{"formula": "amorphous form of In₂O₃", "case": "O atom (bonded to 4 In; 2.67 Å from the defect) at interstitial H (charge -1; as H on metal; nearest metals In at 1.8 Å, In at 1.9 Å, In at 2.8 Å, In at 2.9 Å and In at 3.5 Å)", "xc": "r²SCAN", "remark": "not checked against measurements; a learned potential made the glass; usually not the lowest form at this charge; without the cell's charged background, about 0.2 eV higher per unit of positive charge; with the core hole its sign may differ", "initial-state O 1s binding energy relative to the average for oxygen in the defect-free film [eV]": 0.64, "initial-state ΔBE(O 1s) vs. the same atom without the defect [eV]": -0.17}
{"formula": "t-ZrO₂ (110) slab in vacuum (P42/nmc, 6 cation layers)", "case": "indexed with a = 3.6 Å, b = 3.6 Å, c = 5.2 Å, slab cell relaxed in plane, per-area values normalized to the as-cut area, no adsorbates", "xc": "r2SCAN on r2SCAN+rVV10 geometries", "remark": "not checked against measurements", "E_surf (mean of both faces) [J m⁻²]": 1.81, "ΔE vs. bulk monoclinic (P21/c) [meV per cation]": 577.7, "parent-crystal ΔE vs. bulk monoclinic (P21/c) [meV per cation]": 79.8, "magnitude of the vacuum-level step across the film [eV]": 0.01}
{"formula": "InGaZnO₄", "sg": "P2/m, monoclinic", "case": "V_Zn-V_Zn pair, cation-ordered cell, minimum-energy defect configuration for every charge state", "xc": "HSE", "remark": "the supercell may bias an open shell's anisotropy; not checked against measurements", "ΔE^f (q = -1, EF = Ev, hydrostatic, ΔV/V0 = -1.5%) [meV]": -20, "ΔE^f (q = -1, EF = Ev, hydrostatic, ΔV/V0 = +1.5%) [meV]": -25, "change in defect formation energy at -2% biaxial strain in the (001) plane for charge state -1, with the Fermi level at the VBM [meV]": 330, "change in defect formation energy at +2% biaxial strain in the (001) plane for charge state -1, with the Fermi level at the VBM [meV]": -447, "ΔEf (q = -1, EF = E_VBM) at -1% strain under uniaxial stress along [100] [meV]": 59, "ΔEf (q = -1, EF = E_VBM) at +1% strain under uniaxial stress along [100] [meV]": -70}
{"formula": "α-cristobalite SiO₂(101) with single silanols (one OH per surface Si) at 4.9 per nm²", "case": "reaction O-SiMe3* + Hf(NEtMe)4 → O-Hf(NEtMe)3* + SiMe3(NEtMe) (inhibitor's displacement; following O-H* + SiMe3(NMe2) → O-SiMe3* + HNMe2; the grafted Si is bonded to one O of the surface), 1.63 nm² simulation cell", "xc": "ωB97M-V//r2SCAN+rVV10", "remark": "not checked against measurements; a higher saddle may lie on the way; includes a rearrangement after desorption", "overall kinetic barrier for reaction and desorption (largest cumulative climb between any state and a later one) [eV]": 2.23}
{"formula": "bare W(110) surface", "case": "reaction Hf(NEtMe)4 → Hf(NEtMe)3* + NEtMe* (Hf(NEtMe)4 = tetrakis(ethylmethylamido)hafnium) at a full inhibitor layer of butanethiol (bound by BuSH → C4H9* + S* + ½ H2; 2.7 per nm²), 10 Pa gas pressure, 1.48 nm² cell", "xc": "transition-state theory on rev-vdW-DF2//r2SCAN+rVV10", "remark": "not checked against measurements; its electronic state is in doubt; the inhibitors move aside, over an unknown barrier; the product can fall back, so it assumes a further step that takes 1 s; with estimated vibrations", "log₁₀ of the net reaction rate per surface site (s⁻¹) at 150 °C, side reactions ignored": -30.4, "log₁₀ of the net reaction rate per surface site (s⁻¹) at 250 °C, side reactions ignored": -28.5, "log₁₀ of the net reaction rate per surface site (s⁻¹) at 350 °C, side reactions ignored": -27.2}
{"formula": "HfO₂:Ti (Pca2₁, Ti on 6.25% of cation sites)", "case": "coherent with the (111) plane of the polar phase at -3% biaxial strain, in its own most stable orientation, one SQS supercell (Hf₃₀Ti₂O₆₄)", "xc": "r2SCAN+rVV10", "mean net Bader charge of Ti [e]": 2.36, "mean net Bader charge of Hf [e]": 2.72, "mean net Bader charge of O [e]": -1.35}
{"formula": "Gd-substituted Ga₀.₇₅Sc₀.₂₅N in the rocksalt structure (Gd cation-site fraction 8.33%)", "case": "unstressed, disorder represented by a single Ga₃₂Sc₁₂Gd₄N₄₈ quasirandom cell", "xc": "LDA", "remark": "not checked against measurements", "a [Å]": 4.339}
{"formula": "a-Si₃N₄ with 4.3 NH₂/nm² and 4.3 NH/nm²", "case": "MoO2Cl2 adsorbed on a full inhibitor layer of CF3C2H4SH (bound by CF3C2H4SH + NH2* → C3H4SF3* + NH3; 3.4 per nm²), 1.16 nm² periodic slab model", "xc": "transition-state theory on HSE06-D3(BJ)//r2SCAN+rVV10", "remark": "not checked against measurements; one patch of a glass that a learned potential made; the slab has a lower form; with estimated vibrations", "decadic logarithm of the molecular desorption rate constant in s⁻¹ at 250 °C": 12.8}
{"formula": "the reaction Ru(CH2CHCHCH2)(CO)3(g) + 9/16 chd(g) → Ru(s) + 15/16 C6H6(g) + 13/16 CH2CHCHCH2(g) + 3/2 CO2(g)", "case": "chd: 1,3-cyclohexadiene", "xc": "ωB97M(2) with measured sublimation enthalpies", "remark": "the same calculation in ωB97M-V missed its lab check", "ΔH(298 K) of reaction [eV]": -0.50}
{"formula": "the aqueous equilibrium [MoO2(HPO4)(OH)(H2O)2]⁻ + H3PO4 ⇌ [MoO2(H2PO4)2(OH)(H2O)]⁻ + H2O", "case": "ligand, in any protonation state: phosphate", "xc": "PBE0-D3(BJ)/SMD//B3LYP-D4 with 12 explicit outer waters", "remark": "not checked against measurements, and ωB97M-V/SMD's mean absolute error on binding constants is 1.8 log units", "log K value for the reaction at 25 °C": -2.1}
{"formula": "pristine Mo(110)", "case": "ordered monolayer of the carboxylic acid C5H10O2 (R-COOH → RCOO* + ½ H2, R = butyl)", "xc": "optB88-vdW on rev-vdW-DF2 geometries", "remark": "not checked against measurements; a small difference, which magnifies errors; at one density or more, a carboxylate has bent over, and binds through its carbon too", "ΔE per added molecule (3.58 → 4.09 molecules/nm², ΔE < 0 favorable) [eV]": -2.4, "ΔE per added molecule (4.09 → 4.77 molecules/nm², ΔE < 0 favorable) [eV]": -2.6}
{"formula": "gas-phase reaction MoCl(OiPr)4 → Mo(OiPr)4 + Cl", "xc": "PBE0-D3(BJ)", "reactant Mo-Cl distance to the leaving group [Å]": 2.397, "sum of Wiberg-Mayer bond orders to the leaving ligand": 0.62, "relaxed force constant of the bond that breaks [N/m]": 144, "q_Bader(LG), reactant (LG = leaving group) [e]": -0.63, "electronic bond dissociation energy without fragment relaxation [kJ/mol]": 400}